Relaxed structures from a DFT study of interstitial Mg at the perfect screw dislocation in Si (Fd-3m)

They can include metastable forms and reference structures, such as a clean host or a free molecule. Learned potentials proposed many of the starting structures, and made any amorphous part.

The defect in the dipole's cell (MgSi576), relaxed in r2SCAN:
577
Lattice="20.3435 -18.8596 1.9249 19.8426 18.8596 -1.9245 0 0 15.3992" pbc="T T T"
Si 28.888 9.823 -0.962
Si 13.29 8.954 -0.691
Si 26.646 9.107 -0.726
Si 13.284 6.6 -0.625
Si 15.509 9.765 -0.553
Si 24.412 13.016 -0.583
Si 17.764 5.875 -0.459
Si 24.427 5.941 -0.526
Si 19.974 9.041 -0.494
Si 22.194 9.848 -0.538
Si 15.511 12.122 -0.524
Si 22.19 12.206 -0.488
Si 19.981 6.685 -0.449
Si 17.728 12.929 -0.448
Si 22.23 2.773 -0.284
Si 17.792 3.521 -0.316
Si 17.71 15.283 -0.319
Si 19.92 16.104 -0.297
Si 19.863 18.455 -0.052
Si 13.575 -0.453 0.05
Si 26.65 -0.386 0.046
Si 15.74 0.362 -0.025
Si 22.238 0.423 -0.006
Si 39.083 0.387 -0.003
Si 5.6 0.442 0.076
Si 28.787 0.493 0.31
Si 24.636 -3.514 0.411
Si 13.508 -2.812 0.36
Si 5.487 2.785 0.356
Si 34.515 3.467 0.374
Si 32.292 2.644 0.483
Si 11.323 -3.7 0.642
Si 26.854 -2.708 0.561
Si 7.72 3.505 0.608
Si 11.309 -6.019 0.715
Si 7.711 5.879 0.705
Si 30.002 6.665 0.828
Si 29.146 -9.051 0.924
Si 29.151 -6.692 0.851
Si 30.017 9.025 0.91
Si 9.057 -6.68 1.038
Si 9.929 9.004 0.977
Si 27.771 3.639 1.146
Si 27.76 5.973 1.142
Si 9.927 6.643 1.054
Si 31.386 -5.973 1.19
Si 12.171 9.73 1.199
Si 25.535 9.881 1.237
Si 31.394 -3.624 1.284
Si 14.413 5.839 1.349
Si 25.541 12.236 1.299
Si 6.766 -2.663 1.374
Si 12.208 2.676 1.353
Si 16.635 6.642 1.443
Si 23.315 6.717 1.409
Si 16.629 8.998 1.39
Si 23.315 9.074 1.373
Si 18.849 9.804 1.432
Si 14.391 12.895 1.392
Si 4.546 -3.482 1.493
Si 33.603 -2.823 1.525
Si 25.578 2.794 1.526
Si 14.43 3.482 1.497
Si 21.098 5.91 1.487
Si 18.842 12.16 1.474
Si 21.059 12.968 1.462
Si 10.292 -0.548 1.603
Si 18.912 2.736 1.646
Si 21.12 3.555 1.625
Si 21.033 15.322 1.602
Si 33.558 -0.473 1.808
Si 23.341 -0.38 1.945
Si 2.206 0.418 1.901
Si 12.412 0.353 1.886
Si 18.968 0.387 1.93
Si 25.51 0.437 1.884
Si 35.757 0.356 1.9
Si 16.771 -0.434 1.968
Si 6.679 -0.338 2.025
Si 19.165 -16.122 2.17
Si 21.374 -15.305 2.195
Si 21.279 -3.541 2.22
Si 16.833 -2.787 2.192
Si 35.663 2.701 2.243
Si 21.349 -12.95 2.329
Si 19.089 -6.702 2.34
Si 14.621 -3.592 2.292
Si 23.489 -2.725 2.272
Si 4.363 3.575 2.283
Si 16.877 -12.223 2.365
Si 23.567 -12.149 2.407
Si 16.873 -9.864 2.419
Si 23.566 -9.792 2.442
Si 19.095 -9.059 2.38
Si 14.631 -5.947 2.419
Si 21.307 -5.896 2.355
Si 14.652 -13.028 2.451
Si 25.792 -6.634 2.52
Si 10.159 -2.771 2.51
Si 31.148 3.479 2.526
Si 12.409 -9.094 2.615
Si 25.786 -8.988 2.581
Si 12.416 -6.745 2.626
Si 28.041 -3.505 2.588
Si 28.03 -5.872 2.708
Si 8.815 2.866 2.656
Si 31.148 5.846 2.674
Si 28.805 0.537 2.801
Si 8.714 0.56 2.931
Si 28.891 9.831 2.888
Si 7.936 -5.861 3.031
Si 28.9 2.857 3.02
Si 11.061 5.845 3.049
Si 32.527 -6.787 3.118
Si 26.656 6.73 3.115
Si 26.658 9.084 3.122
Si 7.95 -3.493 3.151
Si 30.274 -2.828 3.174
Si 11.063 3.479 3.187
Si 13.288 6.622 3.237
Si 13.284 8.981 3.174
Si 24.44 5.932 3.322
Si 15.508 9.772 3.301
Si 22.192 9.841 3.314
Si 15.504 12.128 3.331
Si 24.409 13.007 3.266
Si 34.728 -3.61 3.441
Si 24.457 3.575 3.448
Si 17.759 5.867 3.393
Si 19.977 6.678 3.403
Si 19.972 9.034 3.357
Si 22.189 12.198 3.362
Si 17.721 12.937 3.407
Si 36.936 -2.793 3.547
Si 3.399 -2.717 3.479
Si 15.569 2.695 3.481
Si 17.784 3.511 3.535
Si 17.699 15.293 3.538
Si 22.246 2.769 3.564
Si 19.909 16.108 3.561
Si 3.245 -0.377 3.818
Si 36.905 -0.438 3.78
Si 26.782 -0.338 3.757
Si 15.609 0.354 3.845
Si 32.548 0.358 3.806
Si 39.102 0.385 3.831
Si 19.837 18.458 3.831
Si 13.384 -0.46 3.938
Si 20.104 -0.403 3.872
Si 5.41 0.437 3.897
Si 22.291 0.42 3.852
Si 30.451 -0.606 3.986
Si 22.497 -16.093 4.096
Si 18.036 -15.343 4.126
Si 17.955 -3.571 4.132
Si 20.166 -2.754 4.116
Si 13.495 -2.805 4.211
Si 5.474 2.796 4.208
Si 34.53 3.488 4.229
Si 18.008 -12.987 4.268
Si 24.688 -12.931 4.335
Si 20.228 -12.179 4.263
Si 20.222 -9.822 4.306
Si 15.757 -6.727 4.331
Si 22.441 -6.658 4.303
Si 17.975 -5.925 4.259
Si 24.645 -3.488 4.254
Si 32.314 2.68 4.349
Si 13.535 -12.243 4.422
Si 15.757 -9.084 4.36
Si 22.445 -9.017 4.352
Si 24.665 -5.851 4.401
Si 26.867 -2.668 4.372
Si 26.911 -12.152 4.508
Si 13.538 -9.89 4.492
Si 26.912 -9.798 4.523
Si 11.263 -3.526 4.457
Si 7.66 3.685 4.495
Si 11.268 -5.901 4.55
Si 7.671 6.004 4.572
Si 29.15 -6.692 4.697
Si 30.019 6.659 4.666
Si 29.142 -9.049 4.769
Si 9.93 9.025 4.828
Si 30.021 9.02 4.751
Si 9.052 -6.666 4.895
Si 9.923 6.666 4.899
Si 31.407 -6.041 5.013
Si 27.793 3.572 5.029
Si 27.79 5.925 4.992
Si 31.415 -3.725 5.075
Si 12.162 9.769 5.07
Si 25.536 9.865 5.08
Si 25.535 12.222 5.149
Si 6.776 -2.694 5.196
Si 12.216 2.645 5.231
Si 14.412 5.824 5.199
Si 16.63 8.996 5.24
Si 23.316 9.064 5.222
Si 14.384 12.907 5.25
Si 4.553 -3.498 5.337
Si 21.103 5.904 5.335
Si 16.633 6.637 5.294
Si 23.321 6.707 5.255
Si 18.85 9.805 5.281
Si 18.846 12.162 5.32
Si 21.065 12.973 5.31
Si 33.6 -2.831 5.362
Si 25.587 2.79 5.373
Si 14.437 3.464 5.352
Si 21.043 15.33 5.447
Si 8.694 0.531 5.452
Si 18.917 2.734 5.493
Si 21.128 3.549 5.471
Si 33.69 -0.472 5.65
Si 6.575 -0.371 5.73
Si 25.688 0.444 5.696
Si 16.796 -0.435 5.771
Si 23.466 -0.365 5.781
Si 2.2 0.418 5.804
Si 18.991 0.384 5.754
Si 35.845 0.358 5.754
Si 12.303 0.321 5.881
Si 19.166 -16.125 6.016
Si 21.377 -15.312 6.042
Si 16.833 -2.785 6.034
Si 14.621 -3.594 6.137
Si 21.3 -3.528 6.072
Si 23.517 -2.71 6.126
Si 35.675 2.698 6.09
Si 4.359 3.576 6.138
Si 21.353 -12.956 6.177
Si 16.885 -12.21 6.217
Si 19.102 -9.049 6.232
Si 19.098 -6.692 6.194
Si 21.319 -5.884 6.206
Si 14.664 -13.014 6.309
Si 23.573 -12.153 6.257
Si 16.88 -9.853 6.271
Si 23.567 -9.797 6.291
Si 14.636 -5.948 6.259
Si 12.409 -9.086 6.435
Si 25.794 -9.015 6.425
Si 12.412 -6.73 6.427
Si 25.79 -6.653 6.363
Si 28.014 -3.504 6.41
Si 30.395 -0.6 6.412
Si 8.824 2.753 6.362
Si 31.136 3.497 6.381
Si 28.015 -5.869 6.549
Si 10.167 -2.884 6.503
Si 31.144 5.86 6.529
Si 28.891 9.815 6.733
Si 10.269 -0.579 6.782
Si 7.92 -5.862 6.887
Si 30.26 -2.875 6.899
Si 28.911 2.809 6.925
Si 11.043 5.843 6.888
Si 32.505 -6.735 7.004
Si 7.919 -3.497 7.029
Si 11.032 3.476 7.007
Si 26.661 6.714 6.954
Si 13.287 8.959 7.01
Si 26.66 9.068 6.962
Si 13.281 6.605 7.076
Si 15.505 9.769 7.148
Si 24.413 13.017 7.114
Si 17.767 5.873 7.241
Si 24.444 5.923 7.171
Si 19.984 6.682 7.25
Si 19.976 9.039 7.205
Si 22.197 9.845 7.16
Si 15.506 12.127 7.177
Si 22.193 12.204 7.211
Si 34.711 -3.598 7.293
Si 3.415 -2.712 7.32
Si 15.586 2.701 7.337
Si 24.467 3.567 7.303
Si 17.724 12.932 7.253
Si 36.92 -2.787 7.407
Si 22.254 2.765 7.413
Si 17.796 3.519 7.384
Si 17.703 15.286 7.381
Si 19.914 16.105 7.404
Si 32.374 0.302 7.492
Si 28.847 0.585 7.6
Si 19.854 18.457 7.649
Si 3.376 -0.371 7.676
Si 20.118 -0.399 7.713
Si 36.866 -0.438 7.679
Si 26.73 -0.348 7.729
Si 15.74 0.36 7.677
Si 22.337 0.415 7.683
Si 39.058 0.386 7.707
Si 13.575 -0.455 7.75
Si 5.601 0.443 7.778
Si 22.489 -16.089 7.956
Si 18.042 -15.339 7.975
Si 17.956 -3.562 7.979
Si 20.171 -2.751 7.963
Si 18.013 -12.984 8.117
Si 20.232 -12.177 8.109
Si 17.973 -5.918 8.108
Si 24.662 -3.491 8.108
Si 13.508 -2.813 8.06
Si 5.488 2.787 8.056
Si 34.519 3.463 8.073
Si 24.69 -12.928 8.194
Si 20.226 -9.821 8.155
Si 15.756 -9.078 8.21
Si 22.448 -9.015 8.2
Si 15.753 -6.721 8.182
Si 22.446 -6.657 8.154
Si 24.67 -5.853 8.248
Si 26.888 -2.679 8.245
Si 32.291 2.639 8.168
Si 13.53 -12.222 8.272
Si 13.528 -9.86 8.34
Si 11.322 -3.703 8.342
Si 7.72 3.509 8.307
Si 26.906 -12.128 8.407
Si 26.909 -9.776 8.401
Si 11.309 -6.022 8.413
Si 7.712 5.883 8.404
Si 29.141 -6.664 8.547
Si 30.01 6.668 8.522
Si 29.144 -9.031 8.623
Si 30.02 9.028 8.609
Si 9.057 -6.685 8.736
Si 9.926 9.015 8.672
Si 9.927 6.651 8.751
Si 31.358 -5.898 8.876
Si 27.776 3.62 8.894
Si 27.774 5.961 8.862
Si 12.163 9.757 8.888
Si 25.54 9.869 8.919
Si 31.35 -3.519 8.959
Si 14.414 5.838 9.046
Si 25.544 12.228 8.988
Si 6.768 -2.663 9.073
Si 12.208 2.676 9.051
Si 16.635 6.642 9.14
Si 23.322 6.709 9.101
Si 16.629 8.999 9.088
Si 23.319 9.068 9.067
Si 18.85 9.804 9.129
Si 14.38 12.91 9.088
Si 4.548 -3.481 9.191
Si 33.581 -2.812 9.218
Si 25.582 2.794 9.243
Si 14.429 3.481 9.194
Si 21.104 5.904 9.181
Si 18.843 12.16 9.17
Si 21.06 12.968 9.159
Si 10.29 -0.55 9.302
Si 18.921 2.734 9.342
Si 21.132 3.548 9.318
Si 21.034 15.322 9.297
Si 33.441 -0.468 9.484
Si 2.2 0.419 9.601
Si 12.409 0.352 9.584
Si 18.993 0.384 9.614
Si 35.678 0.361 9.603
Si 25.644 0.45 9.622
Si 16.787 -0.434 9.659
Si 23.442 -0.366 9.666
Si 6.682 -0.338 9.723
Mg 30.218 0.663 9.765
Si 19.158 -16.122 9.871
Si 21.369 -15.304 9.896
Si 21.3 -3.531 9.921
Si 16.837 -2.786 9.889
Si 21.347 -12.949 10.029
Si 19.096 -6.697 10.04
Si 14.624 -3.59 9.99
Si 23.518 -2.715 9.977
Si 35.652 2.703 9.951
Si 4.362 3.576 9.982
Si 16.877 -12.223 10.065
Si 23.567 -12.146 10.107
Si 16.875 -9.862 10.119
Si 23.568 -9.787 10.142
Si 19.099 -9.056 10.08
Si 14.634 -5.945 10.118
Si 21.317 -5.888 10.055
Si 14.649 -13.029 10.15
Si 25.793 -6.62 10.223
Si 10.158 -2.773 10.209
Si 12.414 -9.093 10.314
Si 25.787 -8.978 10.282
Si 12.418 -6.743 10.325
Si 28.033 -3.471 10.305
Si 31.156 3.502 10.256
Si 28.027 -5.848 10.413
Si 8.816 2.867 10.354
Si 31.137 5.871 10.385
Si 8.715 0.561 10.63
Si 28.891 9.831 10.589
Si 7.937 -5.864 10.728
Si 11.061 5.846 10.743
Si 32.509 -6.751 10.798
Si 7.95 -3.496 10.849
Si 28.888 2.896 10.816
Si 26.646 6.748 10.814
Si 26.653 9.095 10.815
Si 30.248 -2.76 10.913
Si 11.064 3.48 10.883
Si 13.287 6.627 10.928
Si 13.283 8.987 10.859
Si 24.436 5.937 11.023
Si 15.507 9.776 10.995
Si 22.193 9.841 11.007
Si 15.503 12.133 11.023
Si 24.41 13.004 10.957
Si 34.712 -3.593 11.139
Si 17.759 5.867 11.088
Si 19.978 6.677 11.096
Si 19.973 9.033 11.052
Si 22.19 12.197 11.057
Si 17.721 12.938 11.101
Si 36.925 -2.788 11.244
Si 3.399 -2.716 11.175
Si 15.569 2.694 11.176
Si 17.784 3.511 11.228
Si 24.456 3.582 11.161
Si 17.701 15.294 11.231
Si 22.246 2.771 11.267
Si 19.911 16.107 11.255
Si 3.248 -0.376 11.513
Si 36.87 -0.435 11.47
Si 15.611 0.353 11.533
Si 22.306 0.421 11.543
Si 39.08 0.384 11.523
Si 19.84 18.458 11.515
Si 13.386 -0.461 11.632
Si 20.114 -0.401 11.561
Si 26.747 -0.31 11.639
Si 5.412 0.438 11.593
Si 32.494 0.356 11.586
Si 22.495 -16.091 11.795
Si 18.029 -15.346 11.827
Si 17.958 -3.57 11.829
Si 20.169 -2.753 11.812
Si 13.495 -2.805 11.908
Si 5.475 2.795 11.906
Si 34.526 3.485 11.938
Si 18.003 -12.989 11.97
Si 24.688 -12.93 12.034
Si 20.225 -12.18 11.963
Si 20.221 -9.822 12.007
Si 15.757 -6.728 12.03
Si 22.442 -6.656 12.007
Si 17.976 -5.925 11.958
Si 24.651 -3.48 11.97
Si 13.535 -12.245 12.127
Si 15.757 -9.085 12.06
Si 22.444 -9.016 12.052
Si 24.665 -5.846 12.109
Si 26.875 -2.662 12.118
Si 30.419 -0.646 12.107
Si 28.698 0.916 12.105
Si 32.304 2.69 12.087
Si 26.911 -12.151 12.207
Si 13.537 -9.889 12.194
Si 26.912 -9.796 12.222
Si 11.268 -5.9 12.249
Si 11.262 -3.526 12.156
Si 7.66 3.684 12.193
Si 7.671 6.002 12.269
Si 29.148 -6.686 12.397
Si 30 6.665 12.386
Si 29.142 -9.046 12.468
Si 9.932 9.02 12.524
Si 30.019 9.025 12.456
Si 9.053 -6.666 12.594
Si 9.925 6.663 12.596
Si 31.405 -6.031 12.712
Si 27.749 6.002 12.725
Si 31.413 -3.711 12.79
Si 27.766 3.662 12.819
Si 12.167 9.758 12.762
Si 25.531 9.877 12.776
Si 25.532 12.23 12.845
Si 6.776 -2.695 12.893
Si 12.217 2.646 12.928
Si 14.412 5.827 12.893
Si 16.63 8.996 12.935
Si 23.312 9.072 12.919
Si 14.39 12.904 12.946
Si 4.554 -3.5 13.031
Si 14.437 3.465 13.047
Si 21.097 5.908 13.032
Si 16.633 6.637 12.989
Si 23.313 6.716 12.953
Si 18.851 9.804 12.977
Si 18.847 12.162 13.016
Si 21.066 12.972 13.006
Si 33.6 -2.821 13.074
Si 25.568 2.799 13.096
Si 21.044 15.329 13.143
Si 8.695 0.531 13.15
Si 18.909 2.736 13.188
Si 21.118 3.554 13.168
Si 33.686 -0.467 13.402
Si 6.576 -0.371 13.428
Si 18.978 0.385 13.437
Si 16.787 -0.435 13.461
Si 23.374 -0.369 13.528
Si 2.202 0.417 13.495
Si 25.558 0.447 13.473
Si 35.845 0.362 13.461
Si 12.305 0.322 13.577
Si 19.163 -16.126 13.715
Si 21.375 -15.314 13.741
Si 16.83 -2.786 13.729
Si 14.62 -3.594 13.835
Si 21.286 -3.535 13.774
Si 23.496 -2.716 13.834
Si 35.677 2.701 13.797
Si 4.359 3.573 13.836
Si 21.351 -12.959 13.876
Si 16.878 -12.215 13.92
Si 19.097 -9.054 13.932
Si 19.091 -6.698 13.894
Si 21.31 -5.89 13.908
Si 14.655 -13.018 14.018
Si 23.571 -12.157 13.956
Si 16.875 -9.858 13.972
Si 23.564 -9.802 13.991
Si 14.634 -5.948 13.958
Si 12.407 -9.085 14.137
Si 25.791 -9.024 14.126
Si 12.411 -6.729 14.127
Si 25.785 -6.664 14.068
Si 28.009 -3.533 14.145
Si 8.825 2.753 14.061
Si 31.097 3.453 14.094
Si 10.168 -2.883 14.202
Si 31.114 5.828 14.242
Si 28.013 -5.893 14.261
Si 10.271 -0.578 14.48
Si 7.919 -5.861 14.587
Si 30.443 -0.695 14.555
Si 28.889 2.644 14.603
Si 11.045 5.841 14.588
Si 32.517 -6.752 14.693
Si 7.919 -3.496 14.728
Si 30.269 -2.99 14.679
Si 11.033 3.474 14.706
Si 26.63 6.771 14.673
Si 34.723 -3.601 14.996
Si 3.417 -2.716 15.017
Si 15.583 2.703 15.036
Si 24.44 3.586 15.01
Si 36.932 -2.789 15.103
Si 32.455 0.311 15.298
Si 3.375 -0.374 15.371
Si 20.05 -0.403 15.416
Si 36.902 -0.44 15.367
Si 22.49 -16.091 15.654
Si 18.043 -15.34 15.676
Si 17.942 -3.569 15.679
Si 20.152 -2.755 15.662
Si 18.012 -12.986 15.817
Si 20.23 -12.181 15.809
Si 17.963 -5.925 15.808
Si 24.689 -12.932 15.893
Si 20.221 -9.826 15.855
Si 15.746 -9.088 15.911
Si 22.442 -9.024 15.9
Si 15.744 -6.73 15.882
Si 22.435 -6.668 15.854
Si 13.506 -12.242 15.978
Si 13.516 -9.874 16.041
Si 24.658 -5.871 15.951
Si 26.905 -12.136 16.106
Si 26.909 -9.787 16.101
